Rh(hfac)(CO)₂(g) + CH₃OH(g) → Rh(CH₃O)(CO)₂(g) + Hhfac(g), Hhfac: hexafluoroacetylacetone (enol), hfac: hexafluoroacetylacetonate by PW6B95-D3(BJ)//ωB97X-D3(BJ) (remark: the same calculation in ωB97M-V missed its lab check on transition metals' reaction enthalpies) → heat of reaction ΔH at 298 K 160.9 kJ/mol
the gas-phase ligand exchange MoH3Cl2 + SiH4 → MoH4Cl + SiH3Cl by ωB97M-V//ωB97X-D3(BJ) (remark: not checked against measurements) → heat of reaction ΔH at 298 K 64.6 kJ/mol, ΔGr at 1 bar and 100 °C 59.1 kJ/mol, ΔGr at 1 bar and 200 °C 57.3 kJ/mol, ΔGr at 1 bar and 300 °C 55.5 kJ/mol, ΔGr at 1 bar and 400 °C 53.6 kJ/mol
gas-phase reaction Si(CH3)3(OCH3) + SiCl(OSiH3)3 → SiCl(CH3)3 + Si(OCH3)(OSiH3)3, second reactant: a molecular model of a chloride; surface modeled: silica by ωB97M-V//ωB97X-D3(BJ) (remark: not checked against measurements) → heat of reaction ΔH at 298 K -24.4 kJ/mol, ΔGr at 1 bar and 100 °C -22.7 kJ/mol, ΔGr at 1 bar and 200 °C -22.4 kJ/mol, ΔGr at 1 bar and 300 °C -22.2 kJ/mol, ΔGr at 1 bar and 400 °C -22.0 kJ/mol
gas-phase ligand exchange Ti(CH3)2Cp2 + Zn(C2H5)2 → Ti(C2H5)(CH3)Cp2 + Zn(C2H5)(CH3) by r2SCAN-D4//ωB97X-D3(BJ) (remark: not checked against measurements) → heat of reaction ΔH at 298 K -7.0 kJ/mol
gas-phase oxidative addition MoHCp(CO)2 + SiH2Cl2 → MoH2(SiHCl2)Cp(CO)2 by PW6B95-D3(BJ)//ωB97X-D3(BJ) (remark: the same calculation in ωB97M-V missed its lab check on transition metals' reaction enthalpies; the bond is only partly broken in the product) → heat of reaction ΔH at 298 K -164.2 kJ/mol
gas-phase abstraction Sc(Me-amd)Cp2 + OH → Sc(CH3NC(CH3)NCH2)Cp2 + H2O, Me-amd: N,N'-dimethylacetamidinate by PBE0-D3(BJ)//ωB97X-D3(BJ) (remark: the same calculation in ωB97M-V missed its lab check on transition metals' reaction enthalpies) → heat of reaction ΔH at 298 K -137.4 kJ/mol
gas-phase abstraction Mo(PhEt)2 + CH3 → Mo(cyclo[C(CH2CH2)CHCHCHCHCH])(PhEt) + CH4, PhEt: ethylbenzene by ωB97M-V//ωB97X-D3(BJ) (remark: this method missed its lab check on transition metals' reaction enthalpies) → heat of reaction ΔH at 298 K -15.2 kJ/mol, ΔGr at 1 bar and 100 °C -17.5 kJ/mol, ΔGr at 1 bar and 200 °C -18.3 kJ/mol, ΔGr at 1 bar and 300 °C -19.2 kJ/mol, ΔGr at 1 bar and 400 °C -20.1 kJ/mol
homogeneous gas-phase protolytic reaction between TiH₃Br and H₂ producing TiH₄ and HBr by PW6B95-D3(BJ)//ωB97X-D3(BJ) (remark: the same calculation in ωB97M-V missed its lab check on transition metals' reaction enthalpies) → heat of reaction ΔH at 298 K 203.9 kJ/mol
the gas-phase ligand exchange SiH(CH3)3 + SiCl(CH3)3 → SiHCl(CH3)2 + Si(CH3)4 by PBE0-D3(BJ)//ωB97X-D3(BJ) (remark: not checked against measurements) → heat of reaction ΔH at 298 K 6.4 kJ/mol
insertion channel of the gas-phase SiHCl + SiHCl₃ reaction leading to SiH₂ClSiCl₃ by CCSD(T)//ωB97X-D3(BJ) → heat of reaction ΔH at 298 K -180.7 kJ/mol
ligand-exchange pathway from Hf(CH₃)₃I + Al(CH₃)₃ to Hf(CH₃)₄ + Al(CH₃)₂I in the gas phase by PBE0-D3(BJ)//ωB97X-D3(BJ) (remark: not checked against measurements) → heat of reaction ΔH at 298 K 36.9 kJ/mol
homogeneous gas-phase protolytic reaction between HfI₄ and CH₃CH₂OH producing Hf(CH₃CH₂O)I₃ and HI by CCSD(T)//ωB97X-D3(BJ) (remark: the same calculation in ωB97M-V missed its lab check on transition metals' reaction enthalpies) → heat of reaction ΔH at 298 K -27.5 kJ/mol